Simulation summary

PbNb2O6 (R3, no. 146) (+1% biaxial strain in the (0001) plane) was studied in PET-OMAD-S (machine-learned potential), where its energy relative to the unstrained cell equals 1.649 meV/atom and its mean in-plane stress, positive in tension equals 1.894 GPa. Within PBE+D3, Sr3AsCl3 (Pm-3m, no. 221) is found to have a mean electronic relative permittivity of 4.430, a long-wavelength refractive index (mean over directions) of 2.105 and a birefringence (extraordinary less ordinary index) of 0.000. Within revTPSS, Sr2AgO4 (I4/mmm) (+1.5% uniaxial strain along [100]) (remark: doubtful) is found to have a density of states within about 0.2 eV of the Fermi level of 0.127 states/eV per atom. Ti2SSe3 (P-3m1, no. 164) (P-3m1 order with 25% unlike pairs) was studied in r²SCAN+rVV10 (remark: doubtful: it includes the strain energy of another functional's geometry), where its energy of formation equals -1.35 eV/atom. Within WC, ZrSiO4 (I4_1/amd, no. 141) is found to have a hole mass (harmonic mean over directions) of 2.198 m_e. Within LDA, ScAlO3 (R32, no. 155) (remark: doubtful) is found to have a hole mass (harmonic mean over directions) of 1.756 m_e. Within PBEsol, ZrV3O8 (C2/m, no. 12) is found to have a lattice constant a of 9.142 Å, a lattice constant b of 5.915 Å, a lattice constant c of 4.620 Å, a density of 4.946 g/cm³, a mean distance to the nearest neighbour of 1.923 Å and a β of the conventional cell of 90.80 °. Within MACE-MPA-0 (machine-learned potential), TiCoGa5 (P4/mmm, no. 123) is found to have an energy of formation of -0.36 eV/atom. HfZrO4 (P-4m2, no. 115) was studied in PBE, where its lowest optical phonon at the zone centre (negative if imaginary) equals 72.94 cm⁻¹. wurtzite BP (P63mc) (+3% uniaxial strain along [11-20]) was studied in LDA (VWN), where its calculated band gap equals 0.58 eV. When unstrained BP (F-43m) is measured, the band gap is 2.0 eV (298 K). AlInGa2P3As (Imm2, no. 44) was studied in PBEsol, where its energy of formation equals -0.35 eV/atom. Within r²SCAN, hcp Re is found to have a density of states within about 0.2 eV of the Fermi level of 0.802 states/eV per atom and a mean Fermi velocity of 5.739 10⁵ m/s. Within r²SCAN+rVV10, BaSnO2 (P4mm) is found to have a volume of 18.0 Å³/atom. HfS2 (I4_1/amd, no. 141) was studied in PBE, where its energy relative to the P42/nmc structure equals -162.6 meV/atom. Within PBEsol, a sheet of BiSbSeTe2 (remark: doubtful) is found to have an ionization energy of 5.18 eV. Within PBEsol, TaRu3 (Pm-3m) (+0.5% uniaxial strain along [110]) (remark: doubtful: the k-mesh, or the interpolation on it, may be too coarse) is found to have an energy relative to the unstrained cell of 0.384 meV/atom and a uniaxial stress, positive in tension of 1.865 GPa.